Simulation summary

compound  case  method  remark  thermodynamic charge-state transition energy (+2/+1) measured from the valence band top of amorphous InGaZnO$_4$ [eV]
C on O's site with added H near the interface of amorphous SiO2 on amorphous InGaZnO4 (model 2)  1.9 Å into the amorphous InGaZnO4 from interface 1  TASK  one site in one model; a metastable level in HSE06; the glass itself may hold the carrier; the same calculation in HSE06 missed its lab check  0.71